First-principles data

Q: What does PET-MAD-S 1.6 (machine-learned potential) give for a neutral Au vacancy (V<sub>Au</sub>) in Au<sub>3</sub>Ag<sub>3</sub>Sn<sub>2</sub> (#187) (24-atom cell, from the pure elements)?
A: The ΔE<sub>f</sub> is 0.1 eV.

Task: estimate the SevenNet-0 (machine-learned potential) result for a neutral Ru vacancy (V<sub>Ru</sub>) in TiRuO<sub>4</sub> (#113) (24-atom cell, from the pure elements).
Answer: ΔE<sub>f</sub> 3.5 eV

Q: What does PET-OMAD-S (machine-learned potential) give for a neutral Al vacancy (V<sub>Al</sub>) in Hf<sub>5</sub>Al<sub>2</sub>C<sub>3</sub> (#166) (30-atom cell, from the pure elements)?
A: The ΔE<sub>f</sub> is 2.3 eV.

Task: estimate the DFT-PBEsol result for a neutral Zr-on-W antisite defect (Zr<sub>W</sub>) in C15 ZrW<sub>2</sub> (24-atom cell, W-rich) (remark: doubtful: it includes the strain energy of another functional's geometry).
Answer: ΔE<sub>f</sub> 1.3 eV